{"compound": "the aqueous cleavage of the B-O bond of BF2-OSi(OH)3 (a cluster model of borosilicate glass) by F⁻", "system": "3 further explicit waters, etchant at 1 mol/L, associative path", "method": "ωB97M-V/C-PCM//B3LYP-D4", "remark": "this method missed its lab check; a lower path may exist", "Gibbs free energy barrier at 25 °C (largest rise from the reactants or any preceding minimum, including off-path minima) [kJ/mol]": 138.0, "log10 of the per-bond transition state theory rate in s⁻¹ at 25 °C in 1 M etchant": -11.4}